First-principles data

The (0001) surface plane of Ta5Ga2C3 (R-3m) was studied in r²SCAN, where its surface energy equals 2.51 J/m2.
The (11-2) surface plane of CsCoF6 (R-3m) was studied in r²SCAN, where its surface energy equals 0.14 J/m2.
Within r²SCAN+rVV10, the (120) surface plane of Cs4InI5 (P4) is found to have a surface energy of 0.21 J/m2.
The (0001) surface of Y3C2 (P-3m1) was studied in r²SCAN, where its surface energy equals 0.56 J/m2.
The (111) surface plane of HfZn3 (Pm-3m) was studied in r²SCAN, where its surface energy equals 1.59 J/m2.
Within r²SCAN, the (100) surface plane of TiMnPt2 (I4/mmm) is found to have a surface energy of 2.16 J/m2.
Within r²SCAN, the (001) surface plane of Cs2P3 (Fmmm) is found to have a surface energy of 0.24 J/m2.
The (112) surface plane of TaGa3 (I4/mmm) was studied in r²SCAN, where its surface energy equals 1.24 J/m2.
The (01-18) surface plane of Zn2TeSe (R3m) was studied in r²SCAN, where its surface energy equals 0.33 J/m2.
The (100) surface of Dy4CoAl (F-43m) was studied in r²SCAN, where its surface energy equals 1.26 J/m2.
Within r²SCAN+rVV10, the (100) surface of NdTiBi3 (Pbcm) is found to have a surface energy of 1.09 J/m2.
Within r²SCAN, the (001) surface plane of HfNbSn (I4/mmm) is found to have a surface energy of 1.20 J/m2.
The (110) surface plane of chalcopyrite CuGaS2 was studied in r²SCAN+rVV10, where its surface energy equals 0.70 J/m2.
The (11-20) surface of HfAuGa (P-6m2) was studied in r²SCAN, where its surface energy equals 1.80 J/m2.
The (131) surface plane of LiLa4NiO8 (Cmmm) was studied in r²SCAN, where its surface energy equals 1.10 J/m2.
The (210) surface of TiP2 (Pnma) was studied in r²SCAN, where its surface energy equals 1.10 J/m2.